A Zn atom (neighbours O at 1.89, 1.97, 2.01 and 2.02 Å; nearest metal Zn at 2.80 Å; 3.1 Å from the defect) at interstitial H (charge +1; as a hydroxyl; nearest metals Ga at 2.4 Å, Zn at 2.4 Å, Zn at 2.5 Å, Zn at 2.9 Å and Zn at 3.0 Å) in amorphous Ga-Zn oxide (Ga:Zn = 1:2) was studied in LAK ΔSCF on r²SCAN geometries (remark: not checked against measurements; a learned potential made the glass; includes a lasting rearrangement of the glass; without the cell's charged background, about 0.2 eV higher per unit of positive charge), where its core-electron binding energy shift ΔCEBE of Zn 2p from the Zn mean in the defect-free film equals 0.00 eV.

Within HSE06 ΔSCF on r²SCAN geometries, a Zn atom (with a share of the trapped electrons; neighbours O at 1.98, 2.00 and 2.04 Å; nearest metal In at 2.58 Å; 2.99 Å from the defect) at interstitial H (charge -1; as a hydroxyl; nearest metals In at 2.5 Å, In at 2.6 Å, In at 2.6 Å, Ga at 2.7 Å and Zn at 3.0 Å) in amorphous mixed oxide of indium, gallium and zinc in the atomic proportions 5:1:3 (remark: not checked against measurements; a learned potential made the glass; it may ionize in a larger cell; metals trap two of the electrons, and in HSE06 such forms are almost never as stable as charge +1; without the cell's charged background, about 0.2 eV higher per unit of positive charge) is found to have a core-electron binding energy shift ΔCEBE of Zn 2p from the Zn mean in the defect-free film of -0.18 eV.

The nearest metal to an H on metal at an O vacancy holding one H (charge -1; with two electrons trapped on metals) in amorphous In-Zn oxide (In:Zn = 1:5) was studied in LAK ΔSCF on r²SCAN geometries (remark: not checked against measurements; a learned potential made the glass; without the cell's charged background, about 0.2 eV higher per unit of positive charge; most sites may ionize in a larger cell; some sites include a lasting rearrangement of the glass; most sites are probably less stable than at charge +1), where its Zn 2p binding energy minus its mean value in the defect-free film (averaged over 16 Zn sites) equals 0.17 eV, its min. ΔBE(Zn 2p) (16 Zn sites, vs. mean Zn BE of the defect-free film) equals -0.28 eV and its maximum ΔEB(Zn 2p) over 16 Zn-occupied sites, referenced to the mean for Zn in the defect-free film equals 0.67 eV.

Within LAK ΔSCF on r²SCAN geometries, a Zn atom (neighbours O at 1.94, 1.95, 2.08 and 2.08 Å; nearest metal Zn at 3.09 Å; 2.57 Å from the defect) at interstitial H (charge +1; as a hydroxyl; nearest metals Zn at 2.5 Å, Zn at 2.6 Å, Ga at 3.3 Å, Zn at 3.4 Å and In at 3.4 Å) in a-InGaZnO4 (low density, 5.24 g/cc) (remark: not checked against measurements; a learned potential made the glass; includes a lasting rearrangement of the glass; without the cell's charged background, about 0.2 eV higher per unit of positive charge) is found to have a core-electron binding energy shift ΔCEBE of Zn 2p from the Zn mean in the defect-free film of 0.19 eV.

A Zn atom (neighbours O at 1.94, 1.97, 2.01 and 2.17 Å; H at 1.85 Å; nearest metal Zn at 2.91 Å; 1.85 Å from the defect) at an O vacancy with one H 2.6 Å away (charge -1; as H on metal; the missing O was bonded to 1 In, 1 Ga and 2 Zn; the metals nearest to the vacant site are Ga at 1.6 Å, In at 1.7 Å, Zn at 2.2 Å, Zn at 2.3 Å and Zn at 3.6 Å) in amorphous mixed oxide of indium, gallium and zinc in the atomic proportions 2:1:1 was studied in r²SCAN ΔSCF (remark: not checked against measurements; a learned potential made the glass; metals trap two of the electrons, and in HSE06 such forms are almost never as stable as charge +1; without the cell's charged background, about 0.2 eV higher per unit of positive charge), where its core-electron binding energy shift ΔCEBE of Zn 2p from the Zn mean in the defect-free film equals -0.24 eV.

A Zn atom (with a share of the trapped electrons; neighbours O at 1.92 and 1.94 Å; nearest metal In at 2.69 Å; 1.75 Å from the defect) at an O vacancy (charge 0; the missing O was bonded to 1 In and 3 Zn; nearest metals Zn at 1.7 Å, In at 2.4 Å, Zn at 2.4 Å, Zn at 2.7 Å and Zn at 3.0 Å) in amorphous ternary oxide containing indium and zinc in a mole ratio of 1 to 2 was studied in LAK ΔSCF on r²SCAN geometries (remark: not checked against measurements; a learned potential made the glass), where its core-electron binding energy shift ΔCEBE of Zn 2p from the Zn mean in the defect-free film equals 0.37 eV.

The nearest metal to an H on metal at interstitial H (charge -1) in amorphous mixed oxide of indium, gallium and zinc in the atomic proportions 3:1:2 was studied in HSE06 ΔSCF on r²SCAN geometries (remark: not checked against measurements; a learned potential made the glass; without the cell's charged background, about 0.2 eV higher per unit of positive charge; some sites aren't minima in HSE06; some sites include a lasting rearrangement of the glass; most sites probably have a lower form), where its Zn 2p core-level binding energy shift relative to the Zn average in the defect-free film, averaged over the 6 sites bonded to 3 O and 1 H equals 0.00 eV and its Zn 2p core-level binding energy shift relative to the Zn average in the defect-free film, averaged over the 7 sites bonded to 4 O and 1 H equals 0.07 eV.